Simulation summary

Q: What does DFT (PBEsol) give for La1 Ru3 Si2 (space group P6/mmm, hexagonal) (remark: doubtful)?
A: The density of states within about 0.4 eV of the Fermi energy is 0.852 states/eV per atom.

Task: estimate the DFT (PBEsol) result for Cd1 Hf1 O3 (space group R3c, rhombohedral).
Answer: formation energy per atom -2.53 eV/atom